With PET-OMat-S (machine-learned potential), we obtain for the Hf-Zn compound Hf4Zn3 (P6/mmm) a wavenumber of the lowest-lying optical phonon at the Brillouin zone centre (negative if imaginary) of 62.05 1/cm.
With LDA+U, we obtain for the copper indium aluminum oxide Cu2InAlO4 (P-3m1) a wavenumber of the lowest-lying optical phonon at the Brillouin zone centre (negative if imaginary) of 36.34 1/cm.
Calculations on the cobalt nickel telluride CoNiTe2 (P-3m1) (+1% [0001] uniaxial strain) with SevenNet-l3i5 (machine-learned potential) yield a wavenumber of the lowest-lying optical phonon at the Brillouin zone centre (negative if imaginary) of 13.02 1/cm.
Calculations on calcite-type GaBO3 (R-3c) with PBEsol yield a wavenumber of the lowest-lying optical phonon at the Brillouin zone centre (negative if imaginary) of 214.7 1/cm, a mean electronic dielectric constant ε∞ of 3.715, a long-wavelength refractive index n∞ averaged over polarisation directions of 1.927 and an extraordinary minus ordinary refractive index of -0.110.
With PET-MAD-S 1.6 (machine-learned potential), we obtain for the cadmium zinc oxide CdZnO2 (P-4m2) (+1.2% (001) biaxial strain) a wavenumber of the lowest-lying optical phonon at the Brillouin zone centre (negative if imaginary) of 105.4 1/cm.
Calculations on the cadmium magnesium sulfide CdMg4S5 (P3m1) with PET-OMat-S (machine-learned potential) yield a wavenumber of the lowest-lying optical phonon at the Brillouin zone centre (negative if imaginary) of 25.68 1/cm.
With SevenNet-0 (machine-learned potential), we obtain for B1 scandium monoantimonide (-2% [001] uniaxial strain) a wavenumber of the lowest-lying optical phonon at the Brillouin zone centre (negative if imaginary) of 132.3 1/cm.
Calculations on TaSi4C5 (R3m) with PET-OMat-S (machine-learned potential) yield a wavenumber of the lowest-lying optical phonon at the Brillouin zone centre (negative if imaginary) of 73.86 1/cm.
Calculations on Ge2V2Te5 (P-3m1) with rVV10 yield a wavenumber of the lowest-lying optical phonon at the Brillouin zone centre (negative if imaginary) of -44.00 1/cm.
With PET-OMAD-S (machine-learned potential), we obtain for zinc(II) sulfide (ZnS) (P6222) a wavenumber of the lowest-lying optical phonon at the Brillouin zone centre (negative if imaginary) of 59.56 1/cm.
With MACE-MPA-0 (machine-learned potential), we obtain for the bismuth gallium oxide BiGaO3 (C2/m) a wavenumber of the lowest-lying optical phonon at the Brillouin zone centre (negative if imaginary) of 39.75 1/cm.
Calculations on SrAl2B2Se7 (R32) with MACE-MPA-0 (machine-learned potential) yield a wavenumber of the lowest-lying optical phonon at the Brillouin zone centre (negative if imaginary) of -73.38 1/cm.
With WC, we obtain for the Na-Au compound Na3Au (Fm-3m) a wavenumber of the lowest-lying optical phonon at the Brillouin zone centre (negative if imaginary) of 68.58 1/cm.
Calculations on lanthanum yttriate (LaYO3) (P-3m1) with PBE yield a wavenumber of the lowest-lying optical phonon at the Brillouin zone centre (negative if imaginary) of 65.14 1/cm.
With PET-MAD-S 1.6 (machine-learned potential), we obtain for anti-ReO3 cuprous nitride (-3.6% [001] uniaxial strain) a wavenumber of the lowest-lying optical phonon at the Brillouin zone centre (negative if imaginary) of 72.55 1/cm.
With PET-MAD-S 1.6 (machine-learned potential), we obtain for cadmium pyroantimonate (Cd2Sb2O7) (C2/m) a wavenumber of the lowest-lying optical phonon at the Brillouin zone centre (negative if imaginary) of 86.42 1/cm.
Calculations on GeSiO4 (Cmmm) (in the SnSiO4 lattice) with rigid-ion Morse (force field) yield a wavenumber of the lowest-lying optical phonon at the Brillouin zone centre (negative if imaginary) of -229.0 1/cm.
With Stillinger-Weber (force field), we obtain for a two-dimensional (2D) nanosheet of MoSeTe (uniaxial strain εxx = +3%, x ∥ shortest lattice vector) a wavenumber of the lowest-lying optical phonon at the Brillouin zone centre (negative if imaginary) of 136.1 1/cm.
Calculations on a two-dimensional (2D) nanosheet of Pb2SSe with SevenNet-l3i5 (machine-learned potential) yield a wavenumber of the lowest-lying optical phonon at the Brillouin zone centre (negative if imaginary) of 28.93 1/cm.
With SevenNet-0 (machine-learned potential), we obtain for GeSi3O8 (C2/m) (-0.8% (001) biaxial strain) a wavenumber of the lowest-lying optical phonon at the Brillouin zone centre (negative if imaginary) of 225.5 1/cm.
With PET-OMat-S (machine-learned potential), we obtain for TiWAl2 (Pmmm) a wavenumber of the lowest-lying optical phonon at the Brillouin zone centre (negative if imaginary) of -69.99 1/cm.
With MACE-MPA-0 (machine-learned potential), we obtain for La2O2S (P-3m1) (on the lattice of Ho2O2S) a wavenumber of the lowest-lying optical phonon at the Brillouin zone centre (negative if imaginary) of 120.0 1/cm.
In experiments on ZrO2 (phase not stated), the electronic permittivity is 4.8 (from refractive index squared) and the refractive index is 2.2 (average index). With PBEsol, we obtain for ZrO2 (Pca21) a wavenumber of the lowest-lying optical phonon at the Brillouin zone centre (negative if imaginary) of 125.1 1/cm, a mean electronic dielectric constant ε∞ of 5.524 and a long-wavelength refractive index n∞ averaged over polarisation directions of 2.350.
Calculations on CuMo3 (R-3m) with EAM (force field) (remark: doubtful: it relaxed to a cell whose proportions differ from the given one's by over 8%) yield a wavenumber of the lowest-lying optical phonon at the Brillouin zone centre (negative if imaginary) of 63.62 1/cm.
Calculations on the ruthenium cobalt nickel silicide Ru2CoNiSi8 (P2/m) with PET-OMat-S (machine-learned potential) yield a wavenumber of the lowest-lying optical phonon at the Brillouin zone centre (negative if imaginary) of -114.6 1/cm.
Calculations on the Hf-Zr compound HfZr (P-6m2) with PBEsol yield a wavenumber of the lowest-lying optical phonon at the Brillouin zone centre (negative if imaginary) of 80.24 1/cm.
Calculations on the ruthenium nickel silicide RuNiSi2 (P21) with PBE yield a wavenumber of the lowest-lying optical phonon at the Brillouin zone centre (negative if imaginary) of 132.1 1/cm.
With PBEsol, we obtain for scandium orthoniobate (ScNbO4) (P-4m2) (P = 3 GPa) a wavenumber of the lowest-lying optical phonon at the Brillouin zone centre (negative if imaginary) of -134.7 1/cm and a mean electronic dielectric constant ε∞ of 6.875.
Calculations on the zinc cadmium tin oxide ZnCdSn2O4 (Amm2) with MACE-MPA-0 (machine-learned potential) yield a wavenumber of the lowest-lying optical phonon at the Brillouin zone centre (negative if imaginary) of -62.14 1/cm.
Calculations on wurtzite GaAs (P63mc) (+3.6% uniaxial strain along [0001], other dimensions held) with AM05 yield a wavenumber of the lowest-lying optical phonon at the Brillouin zone centre (negative if imaginary) of 60.04 1/cm.
With PET-OMat-S+D3(BJ) (machine-learned potential), we obtain for In5P2As3 (C2) a wavenumber of the lowest-lying optical phonon at the Brillouin zone centre (negative if imaginary) of 61.38 1/cm.
Calculations on barium zirconium trisulfide (BaZrS3) (P63/mmc) with PET-OMat-S (machine-learned potential) yield a wavenumber of the lowest-lying optical phonon at the Brillouin zone centre (negative if imaginary) of -107.1 1/cm.